According to ωB97M-V//ωB97X-D3(BJ), the gas-phase oxidative addition IrCp(CO) + NH3 → IrH(NH2)Cp(CO) (remark: this method missed its lab check on transition metals' reaction enthalpies; strong spin-orbit coupling is left out) has a ΔrH(298 K) of -130.8 kJ/mol, a reaction free energy ΔG at 100 °C and 1 bar of -70.0 kJ/mol, a reaction free energy ΔG at 200 °C and 1 bar of -53.7 kJ/mol, a reaction free energy ΔG at 300 °C and 1 bar of -37.6 kJ/mol and a reaction free energy ΔG at 400 °C and 1 bar of -21.6 kJ/mol. According to ωB97M-V//ωB97X-D3(BJ), the dissociation of TiI3 into TiI2 and I in the gas phase (remark: not checked against measurements) has a bond cleavage energy at 0 K of 2.61 eV. According to r2SCAN+rVV10, one Cr atom on free-standing monolayer 1H-WSe2 with two Se vacancies, one in each face and as close as they can be (remark: this method missed its lab check) has a maximum binding energy over all sites, relative to the free atom (positive = bound) of 2.33 eV, an energy change on moving one Cr atom from the bulk to its most stable site of 1.42 eV and an energy at the most stable site relative to an adatom on the pristine sheet of -1.44 eV. At the r2SCAN+rVV10 level, acetylacetone (enol) adsorbed on a free monolayer of MoS2 (coverage 0.72 per nm², intact) shows a Bader net charge on the adsorbed molecule or its fragments of 0.00 e and a VL shift upon adsorption of -0.22 eV. According to r²SCAN, cubic Ge [Fd-3m] (in compression along [111], other stresses relaxed) has a d(Ge–Ge) of the most stretched bond at a compressive strain of 19% of 2.475 angstrom and a d(Ge–Ge) of the most stretched bond at a compressive strain of 20% of 2.485 angstrom. At the ωB97X-D3(BJ) level, the silyl-transfer reaction Al(CH3)3 + SiH4 → Al(SiH3)(CH3)2 + CH4 in the gas phase shows a length of the newly formed Al–Si bond in the first product of 2.45 angstrom, a MBO(Al–Si) for the new bond in the first product of 0.90, a Hirshfeld partial charge on the Al atom of the first product of 0.51 e, a length of the newly formed H–C bond in the second product of 1.10 angstrom and a MBO(H–C) for the new bond in the second product of 1.00. According to RPBE//rev-vdW-DF2, the reaction Co(tmeda)Cl2* + Si* → Co(tmeda)Cl* + SiCl* on Co/Si-terminated CoSi(100) (tmeda: tetramethylethylenediamine) (remark: this method puts whole depositions too far uphill) has a reaction energy with each species adsorbed separately of 0.10 eV. According to ωB97M(2)//PBE0-D3(BJ), the gas-phase reaction Ir(iPr-amd)(chd) → Ir(chd) + iPr-amd (chd: 1,3-cyclohexadiene, iPr-amd: N,N'-diisopropylacetamidinato) (remark: not checked against measurements) has a bond dissociation enthalpy, ΔH_298 of 517.4 kJ/mol. At the r²SCAN level, the Σ3 [1-10] asymmetric tilt CSL boundary joining the (441) and (225) planes in diamond-cubic silicon (remark: not checked against measurements) shows an ideal fracture energy referenced to plain, relaxed crystal surfaces of 2.99 J/m2 and a bulk cleavage energy on the grain boundary planes of 3.45 J/m2. At the ωB97M-V//ωB97X-D3(BJ) level, gaseous GaCl2(OMe2) (name: dichloro(dimethyl ether)gallium) (remark: not checked against measurements) shows an AEA to a weakly bound anionic complex of fragments of 2.66 eV. According to HSE, an added C atom (bonded to 1 C at 1.36 Å and 2 Si at 1.78 Å; 6.1 Å into the 4H-SiC from the interface at the C face (000-1) of 4H-SiC) at interstitial C (charge 0; spin moment 2 μB; 6.1 Å into the 4H-SiC from the interface at the C face (000-1) of 4H-SiC) in a stack of 4H-SiC/SiO2 heterostructure formed on the polar faces (remark: one small model of the interface) has a q_IAO(C) in the ground state of -0.64 e. At the LAK on r2SCAN geometries level, a Zn atom (bonded to 4 O; 3.88 Å from the defect) at an O vacancy holding one H (charge +1; as H on metal; the missing O was bonded to 1 Ga and 3 Zn; nearest metals Ga at 1.8 Å, Zn at 1.9 Å, Zn at 2.9 Å, Zn at 3.1 Å and Ga at 3.3 Å) in melt-quenched amorphous InGaZnO4 (quench rate 3 K/ps) (remark: such values missed their lab check; a learned potential made the glass; includes a lasting rearrangement of the glass) shows a C_Q(⁶⁷Zn) of 19.8 MHz. According to r2SCAN-D4//PBE0-D3(BJ), the gas-phase reaction SbH2(nPr) → SbH + C3H8 (remark: not checked against measurements) has a ΔH_rxn at 298 K of 61.2 kJ/mol. At the r2SCAN on HSE06 geometries level, a native O interstitial in o-HfO2 [Pca2_1] (charge +1, spin 1/2, about C1 symmetry, nucleus: O with 3 Hf at 2.06 to 2.16 Å, 3.38 Å from the atom with the most spin) (remark: this charge is never the stable one; the electron may be partly the host's own) shows a ¹⁷O quadrupole coupling constant of 1.76 MHz and a Voronoi atomic spin population ρ of 0.030 electrons. At the r2SCAN+rVV10 level, the reaction SiMe2(C2H4CF3)(NMe2) → SiMe2(C2H4CF3)* + NMe2* (SiMe2(C2H4CF3)(NMe2) = (dimethylamino)dimethyl(3,3,3-trifluoropropyl)silane) on bare copper(111) (0.88 nm² cell) (remark: not checked against measurements) shows an E(adsorbed products) − E(separated reactants) of -0.61 eV. At the ωB97M-V//ωB97X-D3(BJ) level, gaseous AlClBr (name: bromochloroaluminium) shows an Al 3s character of the added electron's orbital in the geometry-optimised anion of 51 %, an Al 3p character of the added electron's orbital in the geometry-optimised anion of 17 %, a Br 4p character of the added electron's orbital in the geometry-optimised anion of 16 %, a Cl 3p character of the added electron's orbital in the geometry-optimised anion of 11 %, a portion of the geometry-optimised anion's extra-electron orbital falling outside the shells occupied in the free atoms of 5 % and an RMS radius of the excess-electron orbital in the relaxed anion of 2.1 angstrom. According to r2SCAN+rVV10, the reaction Si-CH3 + H2 → Si-H + CH4 of one molecule with one Si-CH3 bond in methyl-terminated OSG (SiCOH) with Me/Si ≈ 0.67 (Si27C18O45H54 cell) (at one 1.83 Å bond picked for a low transition state, with the attacked Si bonded to 3 O and 1 C, and the leaving C to 3 H and 1 Si at angles of 110°, 111° and 113° to the bond) (remark: this method missed its lab check on reaction energies; the glass is a bond-switching model) has a ΔG of reaction with the byproduct outgassed at 25 °C, 1 bar per gas of 0.02 eV, a ΔG of reaction with the byproduct outgassed at 400 °C, 1 bar per gas of -0.04 eV and a ΔG of reaction with the byproduct outgassed at 900 °C, 1 bar per gas of -0.05 eV. At the DD-RSH-CAM level, an interstitial Fe atom in corundum (Al2O3) (remark: a lower state may be missing; this method missed its lab check) shows a lowest stable defect charge state of -2 e. According to transition-state theory on HSE06-D3(BJ)//r2SCAN+rVV10, (cyclopentadienyl)tris(dimethylamido)hafnium adsorbed on a-Si3N4 with 4.3 F/nm² and 4.3 NH/nm² (1.16 nm² cell) (remark: not checked against measurements; one patch of a glass that a learned potential made; the adsorbed molecule has a nearly broken bond; the slab has a lower form) has a log10 of the rate constant for non-dissociative desorption in s⁻¹ at 150 °C of 9.7 and a log10 of the rate constant for non-dissociative desorption in s⁻¹ at 250 °C of 12.2. According to B2GP-PLYP-D3(BJ)//ωB97X-D3(BJ), the gas-phase dissociation MoCl4(OEt) → MoCl3(OEt) + Cl (remark: not checked against measurements) has a bond cleavage energy at 0 K of 2.56 eV. According to rev-vdW-DF2, the fragmentation of adsorbed SiIOCH3 into CH3O and SiI adspecies on Si-terminated NbSi2(10-12) (remark: this method missed its lab check; the surface itself rearranges; the barrier may be too low, as DFT didn't follow the whole path) has a transition-state energy relative to the adsorbed reactant of 0.04 eV. According to transition-state theory on r2SCAN-D4//PBE0-D3(BJ), the gas-phase reaction Si(NMe2)3(StBu) → Si(NMe2)3(SH) + Me2C=CH2 (remark: not checked against measurements) has a log10(k∞/s⁻¹) at 200 °C of -6.9, a log10(k∞/s⁻¹) at 300 °C of -3.2 and a log10(k∞/s⁻¹) at 400 °C of -0.6. According to LAK on r2SCAN geometries, an O atom (bonded to 1 Ga and 2 Zn; 3.35 Å from the defect) at an O vacancy holding one H (charge +1; as H on metal; the missing O was bonded to 1 In and 3 Zn; nearest metals Zn at 1.7 Å, Zn at 1.9 Å, In at 2.2 Å, Zn at 2.5 Å and Ga at 3.6 Å) in amorphous indium gallium zinc oxide with an atomic ratio of In:Ga:Zn = 1:1:4 (remark: such values missed their lab check; a learned potential made the glass) has a C_Q(¹⁷O) of 4.43 MHz. At the r2SCAN+rVV10 level, Y_Hf–V_O pair at the 180° (110) DW in polar o-phase Hf0.5Zr0.5O2 (Pca2_1) (with the tetragonal pattern reversed and the polar layers in register, cations ordered in planes that alternate along c, charge +1, defect at (0, 0, 0) and (0.25, -0.25, -0.25) of the non-polar parent's cell, 3-fold O site, one defect per 74 Å² of wall, wall moving with oxygen crossing the cation plane) (remark: not checked against measurements; depends on the cell's width) shows a domain-wall motion barrier without the defect, for the same wall area of 0.245 eV. According to binary-encounter-Bethe (BEB) theory on Hartree-Fock orbitals with an ωB97M-V threshold, gaseous ReO3(NH2) (name: amidotrioxorhenium) (remark: not checked against measurements; Hartree-Fock's electronic state may differ from DFT's) has a total electron ionization cross section at 100 eV of 9.59 Å², a total electron ionization cross section at 200 eV of 8.36 Å², a total electron ionization cross section at 500 eV of 5.28 Å² and a total electron ionization cross section at 1000 eV of 3.30 Å². According to r2SCAN ΔSCF on r2SCAN+rVV10 geometries, an F atom (in a molecule with no bond to the surface; bonded to Cl; F-Cl 1.70 Å) of intact adsorbed ClF3 on (2×2)-O/Ru(0001) (0.25 ML, hcp hollow) (coverage 0.99 per nm²) (remark: not checked against measurements; partly dissociated, with a bond stretched by over 18%; at best metastable, as a reacted form is lower; a charge-transfer final state, so the main line may lie higher) has a shift in fluorine 1s binding energy, referred to the vacuum level by adding the adsorbate-free surface's work function, from that of Cl-bonded F lying 1.61 Å from its heavy neighbor in ClF3 vapor of -6.53 eV and a final-state (screening) part of the F 1s shift (relative to F bonded to Cl in gaseous ClF3, 1.61 Å from its heavy neighbour, after adding the adsorbate-free surface's work function) of -4.77 eV. At the r2SCAN-D4/SMD//B3LYP-D4 level, Hf–O bond cleavage in Hf(OH)3-OHf(OH)3 (a cluster model of HfO2) by HF2⁻ in aqueous solution (no further explicit waters, etchant at 1 mol/L, a path on which the metal first binds the new group) (remark: this method missed its lab check; includes the metal's uptake of water; the metal may hold too few waters; with so few waters the separated reactants lie too high, so the etchant seems too reactive; forms with a further bridge, which can be much lower, were left out) shows a Gibbs free energy of the product complex relative to the separated reactants at 25 °C of -74.9 kJ/mol. At the r2SCAN-D4//PBE0-D3(BJ) level, the gas-phase reaction Ir(Me-amd)(C2H4)2 → Ir(Me-amd)(C2H4) + C2H4 (Me-amd: N,N'-dimethylacetamidinato) (remark: not checked against measurements) shows a bond dissociation enthalpy, ΔH_298 of 217.9 kJ/mol. According to r2SCAN ΔSCF on r2SCAN+rVV10 geometries, a surface Ru atom (bonded to 6 Al and 4 Ru, and to I of the adsorbate; level with the adsorbate-free surface's top heavy atom; one of 6 alike) beside reacted TiI4 (split into I3Ti (on Al and Ru) and I (on Al and Ru)) on clean RuAl(110) surface (coverage 1.00 per nm²) (remark: its lab check passed, but had no case like this; its calibration, in a metal, may not carry over; other products may be lower) has a BE(Ru 3d5/2) relative to the Fermi edge with single-line experimental calibration of 278.54 eV. At the r2SCAN on HSE06 geometries level, F on O's site next to Ge on Si's site in alpha-quartz SiO2 [P3221] (charge 0, spin 1/2, about C1 symmetry, nucleus: F with 1 Si at 1.58 Å, part of the defect, 2.93 Å from the atom with the most spin) shows a Voronoi atomic spin population ρ of 0.001 electrons. According to RPBE on rescaled rev-vdW-DF2 geometries, substitutional Al at a top-layer Si site of the Si/Ti-terminated Ti5Si3(0001) surface (remark: the same calculation in rev-vdW-DF2 missed its lab check on pure metals) has a formation energy of substitutional Al on the Si site (referenced to the elemental solids) of 1.31 eV and an E_seg (vs. equivalent site 5.1 Å deep, negative when this site is preferred) of 0.04 eV. At the r2SCAN + a Boltzmann size-effect model level, AlTi2N MAX phase ((11-20) top surface, current in that plane and perpendicular to [1-100], single crystal with fully diffuse surfaces) (remark: not checked against measurements; its bulk resistivity comes from a calculation that missed its lab check) shows a ρ(295 K) of a square wire, w = h = 5 nm of 40.7 μΩ cm, a ρ(295 K) of a square wire, w = h = 10 nm of 33.1 μΩ cm and a ρ(295 K) of a square wire, w = h = 20 nm of 28.7 μΩ cm.